Simulation summary

HfPt$_{3}$S$_{8}$ [C2/m], isolated sheet, layer number N = 1; HISS; electron affinity (EA): 4.8 eV
RbTlI$_{2}$ [R3m], Cd$_{Tl}$, 1-in-7 replacement; EV93; total spin moment per cell: 0.995 μB; maximum local spin moment: 0.342 μB
CoC$_{4}$N$_{2}$H$_{4}$Cl$_{2}$, neutral Va$_{C}$ in a sheet, supercell size: 26 atoms, reference: pure elements; LDA (remark: doubtful: it includes the strain energy of another functional's geometry); defect formation energy: 1.9 eV
CrNi5 [P4/mmm], (101) surface, 9.5 Å film; LDA (remark: doubtful: it includes the strain energy of another functional's geometry); E$_{surf}$: 3.2 J m⁻²
La2AuAl6Ge4 [R-3m], (10-11) surface, 7.3 Å film; PBEsol (remark: doubtful); density of states N(E) averaged over approximately E$_{F}$ ± 0.2 eV: 0.348 states/eV per atom
Hf$_{3}$TaS$_{4}$Se$_{4}$ [Cm], neutral Se$_{S}$ (site 2 of 4), supercell size: 24 atoms, reference: pure elements; HSE06+D3(BJ) (remark: doubtful: it includes the strain energy of another functional's geometry); defect formation energy: 0.5 eV
TiTaWMo [F$\bar{4}$3m], Cr$_{Mo}$, 1-in-8 replacement; HSE06 (remark: doubtful); substitution energy E$_{sub}$: 0.2 eV
Sc$_{4}$Zr$_{3}$TiCo$_{8}$ [Pm$\bar{3}$m]; r2SCAN (remark: doubtful); B$_{0}$: 122 GPa
HoOH [F-43m], (110) surface, 5.5 Å film; PBEsol (remark: doubtful: the run may have ended in a false, metastable or unconverged electronic or spin state); ionisation energy: 3.8 eV
Zr$_{4}$Ru$_{7}$Si$_{6}$ [Im$\bar{3}$m], Ti$_{Zr}$, 1-in-8 replacement; OFR2 (remark: doubtful: it includes the strain energy of another functional's geometry); substitution energy E$_{sub}$: 0.6 eV
NbFe$_{3}$ [Pm$\bar{3}$m]; SevenNet-0 (machine-learned potential); atomic volume: 13 A^3/atom
wolframite-type InVO$_{4}$ [P2/c], (0 0 1)-oriented surface, 9.8 Å thick; r2SCAN; ionisation energy: 7.1 eV
CaRh$_{6}$Ge$_{3}$Sb [P$\bar{6}$m2], neutral Va$_{Rh}$ (11-fold site), supercell size: 33 atoms, reference: pure elements; r²SCAN+D3(BJ)-ATM+SOC (remark: doubtful: it includes the strain energy of another functional's geometry); defect formation energy: 1.7 eV
FeCo$_{4}$Ni$_{8}$ [C2/m], (1 0 0)-oriented surface, 11.7 Å thick; PET-OMat-S (machine-learned potential); E$_{surf}$: 2.6 J m⁻²
AgCuIn$_{4}$ [Cccm], Pd$_{Cu}$, 1-in-6 replacement; r²SCAN+rVV10 (remark: doubtful); substitution energy E$_{sub}$: -1.3 eV
HfRuPdGa [I$\bar{4}$m2], (1 0 0)-oriented surface, 10.5 Å thick; HSEsol; density of states N(E) averaged over approximately E$_{F}$ ± 0.2 eV: 0.381 states/eV per atom
bct Sn [I4/mmm], (1 0 1)-oriented surface, 10.3 Å thick; LDA (remark: doubtful); density of states N(E) averaged over approximately E$_{F}$ ± 0.2 eV: 0.549 states/eV per atom
YNiSiN [P4/nmm], (1 0 0)-oriented surface, 5.4 Å thick; PBEsol (remark: doubtful); density of states N(E) averaged over approximately E$_{F}$ ± 0.2 eV: 0.471 states/eV per atom
Mg3VO4 [P2/c], neutral Li interstitial, 32-atom cell; PBEsol0 (remark: doubtful); calculated widest gap in the density of states around E$_{F}$: 2.675 eV; total spin moment per cell: 0.250 μB; maximum local spin moment: 2.466 μB
ZrCu$_{5}$Al$_{7}$ [C2], neutral Va$_{Cu}$ (next to 7 Al and 3 Cu), supercell size: 26 atoms, reference: pure elements; HSE06 (remark: doubtful: it includes the strain energy of another functional's geometry); defect formation energy: 1.0 eV
cubic Cu$_{3}$N, Ir$_{Cu}$, 1-in-24 replacement; r2SCAN; substitution energy E$_{sub}$: 1.7 eV
K3NiO2 [P42/mnm], neutral K vacancy (12-fold site), 24-atom cell; HSE06; calculated E$_{LUMO}$ − E$_{HOMO}$: 1.289 eV; total spin moment per cell: 5 μB; maximum local spin moment: 1.463 μB
Pb$_{7}$F$_{12}$Br$_{2}$ [P$\bar{6}$], Bi$_{Pb}$ (4-fold site), 1-in-14 replacement; HSE06 (remark: doubtful: the cell's symmetry or starting geometry may have kept it from a lower structure); substitution energy E$_{sub}$: 2.2 eV
Ti2Pt2Se3STe4 [P1]; r²SCAN+rVV10; formation energy: -0.8 eV/atom
MoRu$_{6}$ [C2/m]; r²SCAN+SOC; density of states N(E) averaged over approximately E$_{F}$ ± 0.2 eV: 1.033 states/eV per atom
Ge$_{6}$SnSe$_{8}$ [R$\bar{3}$], isolated sheet, layer number N = 1; LDA; ionisation energy: 5.6 eV
ZrTiAu$_{6}$ [C2/m], Hf$_{Zr}$, 1-in-4 replacement; r²SCAN+SOC; density of states N(E) averaged over approximately E$_{F}$ ± 0.4 eV: 0.582 states/eV per atom
Y$_{2}$AuCuSi$_{2}$ [P$\bar{6}$m2], Zn$_{Cu}$, 1-in-4 replacement; SOGGA; density of states N(E) averaged over approximately E$_{F}$ ± 0.4 eV: 0.482 states/eV per atom
Na$_{2}$ZnPH [P2$_{1}$/m]; PBEsol (remark: without LO-TO splitting); maximum zone-center phonon frequency (no LO-TO splitting): 1204 cm-1
spinel Ni$_{2}$GeO$_{4}$; DD-r²SCANH; calculated widest gap in the density of states around E$_{F}$: 3.694 eV; calculated E$_{LUMO}$ − E$_{HOMO}$: 3.694 eV; maximum local spin moment: 1.715 μB [lab value: ordered moment 2.2 μB (cubic, for Ni, 4.2 K)]
MgZn$_{4}$Se$_{4}$Te [Cm]; PET-OMAD-S (machine-learned potential); atomic volume: 24 A^3/atom
Cr$_{3}$Pd$_{2}$ [I4/mmm], (1 1 0)-oriented surface, 5.9 Å thick; r2SCAN (remark: doubtful: the cells may be in different spin or electronic states, so their differences needn't come from the stated change); E$_{vac}$ − E$_{F}$: 4.7 eV